DFT results

Compound & Space group & System & Functional & Remark & Energy of substitution [eV] \\
\hline
Ca2Ru2O7 & I41/amd & Ga substituting for Ca, 1 in 8 & rev-vdW-DF2 & doubtful: it includes the strain energy of another functional's geometry & 1.8 \\
Pb7S3Se3Te & Cm & Sn substituting for Pb (site 2 of 7), 1 in 21 & MACE-MPA-0 (machine-learned potential) & - & 0.3 \\
trigonal NaGaSi & P-3m1, No. 164 & Ca replacing Na (Ca_Na), 1 in 18 & PBEsol & - & -1.1 \\
SiO2 & Cc & Br substituting for O (site 2 of 4), 1 in 24 & r2SCAN & - & 6.2 \\
D024 ZrPt3 & - & Hf replacing Zr (Hf_Zr) (site 2 of 2), 1 in 8 & r2SCAN+D3(BJ)-ATM & - & -0.1 \\
wurtz-stannite Cu2CdSiS4 & - & Sn replacing Cu (Sn_Cu), 1 in 8 & HSE06 & doubtful: it includes the strain energy of another functional's geometry & 3.1 \\
tetragonal ZrNi2Ge3 & I4/mmm, No. 139 & Bi replacing Ge (Bi_Ge) (5-fold site), 1 in 12 & r2SCAN & - & 1.9 \\
monoclinic Sr2AgGa & P21/m, No. 11 & Na replacing Sr (Na_Sr) (next to 4 Ag and 3 Ga), 1 in 16 & r2SCAN+SOC & doubtful: it includes the strain energy of another functional's geometry & 0.7 \\
Sn2GeSi5 & P3m1 & Ga substituting for Ge (site 2 of 2), 1 in 6 & LDA & doubtful: it includes the strain energy of another functional's geometry & 0.2 \\
YPd3Ga4 & P4/mmm & Si substituting for Ga, 1 in 16 & PBEsol & - & 0.0 \\
NbS & P-3m1 & Cd substituting for Nb, 1 in 18 & PET-MAD-S 1.6 (machine-learned potential) & - & 1.7 \\
trigonal LaIrSn & P31m, No. 157 & In replacing Sn (In_Sn), 1 in 9 & vdW-DF-cx & doubtful: it includes the strain energy of another functional's geometry & 0.6 \\
rhombohedral CoPtF6 & R-3, No. 148 & Ga replacing Co (Ga_Co), 1 in 4 & WC & doubtful: it includes the strain energy of another functional's geometry & -2.1 \\
cubic AuAl7 & Fm-3m, No. 225 & Ge replacing Al (Ge_Al) (next to 12 Al), 1 in 56 & vdW-DF2 & - & 0.7 \\
monoclinic ordered CdS0.75Se0.25 & C2/m, No. 12 & Br replacing S (Br_S) (site 2 of 2), 1 in 12 & AM05 & doubtful: it includes the strain energy of another functional's geometry & -0.5 \\
monoclinic Ga3PAsSb & P21, No. 4 & Te replacing Sb (Te_Sb), 1 in 8 & HSE06 & doubtful & 0.6 \\
trigonal Hf4ZrSe6Te4 & P3m1, No. 156 & Sb replacing Te (Sb_Te) (site 2 of 4), 1 in 12 & r2SCAN+D3(BJ) & - & 1.6 \\
tetragonal Mg2AuIn & P4/mmm, No. 123 & Pb replacing In (Pb_In), 1 in 8 & PBEsol & - & 0.2 \\
monoclinic In2Ga3AlAs6 & P2, No. 3 & Sn replacing Ga (Sn_Ga) (site 1 of 2), 1 in 6 & r2SCAN+D3(BJ) & doubtful: it includes the strain energy of another functional's geometry & 1.4 \\
trigonal La6IrTe2 & P31m, No. 157 & Cl replacing Te (Cl_Te), 1 in 6 & PET-OMat-S (machine-learned potential) & - & 0.4 \\
RuO2 & Pa-3 & Pd substituting for Ru, 1 in 8 & HSE06 & - & 2.1 \\
monoclinic BaAgSbSe3 & P21/m, No. 11 & Mg replacing Sb (Mg_Sb), 1 in 4 & r2SCAN & - & -2.0 \\
CaRuO3 & P6322 & Y substituting for Ca, 1 in 6 & MS-PBEl & doubtful: it includes the strain energy of another functional's geometry & -2.0 \\
trigonal SnPtSe4 & P-3m1, No. 164 & Ga replacing Sn (Ga_Sn), 1 in 4 & optB88-vdW & - & -0.2 \\